Calculations on ErBiCl6 (space group Amm2) with r2SCAN+rVV10 yield a bulk modulus of 31 GPa. With r2SCAN, we obtain for the (121) face of Au₂Cu₃ (space group P4/m) an adsorption energy of F by r2SCAN of -0.378 eV. Calculations on a neutral nickel-site vacancy in NiNdGe₂ (space group Cmcm) with r2SCAN (remark: 4f moments left out) yield a change of the net moment by a vacancy of 0.00 μB. Calculations on Cd₃Ag₂Mg₃ (space group P6̄2m) with r2SCAN yield a density of 6.48 g/cm³, an energy above competing phases of 17 meV/atom and a states at Fermi level of 0.25 per eV per atom. Calculations on GaCuTeSe (space group Cc) with DD-r2SCANH with spin-orbit coupling yield an excess of the least direct gap over the band gap by DD-r2SCANH of 0.00 eV. With HSE06, we obtain for Cd12Zn3SnSe16 (space group I-43m) a calculated band gap with spin-orbit coupling of 1.13 eV. Calculations on AlFeO₃ (space group R3̄) with r2SCAN+U yield a formation energy of -2.51 eV/atom. With r2SCAN+rVV10, we obtain for calcite-type GaBO₃ (space group R3̄c) a density of 5.00 g/cm³, an energy above competing phases of -43 meV/atom and a cohesive energy of 5.94 eV/atom. With r2SCAN, we obtain for the (101̄) face of LaAsO₃ (space group P2₁/m) a surface energy of 0.56 J/m2. With r2SCAN, we obtain for the (001) face of PdCo₁₄ (space group P4₂/mnm) a surface energy of 2.06 J/m2. With r2SCAN, we obtain for MgZr6Sn (space group P-6m2) a magnetic moment of 0.00 μB/atom. Calculations on InHg₂CuS₄ (space group I4̄) with HSE06 yield a calculated band gap of 0.67 eV. With r2SCAN, we obtain for Cu₂C₃S₃ (space group P1̄) a bulk modulus of 62 GPa. Calculations on Co₄ZrHfB₄ (space group P4/mmm) with r2SCAN yield a density of 9.01 g/cm³, an energy above competing phases of 19 meV/atom, a cohesive energy of 6.19 eV/atom and a states at Fermi level of 0.32 per eV per atom. Calculations on Cu8Ga7OsO16 (space group P1) with r2SCANh (remark: the magnetic order is undecided) yield a largest atomic moment of 0.20 μB, a magnetisation of 0.03 T and a lead of parallel spins over the best other order of 0.0 meV per magnetic atom. With r2SCAN, we obtain for Ni₃TlS₃ (space group R3̄) a density of 6.04 g/cm³, an energy above competing phases of 57 meV/atom, a cohesive energy of 3.95 eV/atom and a states at Fermi level of 0.62 per eV per atom.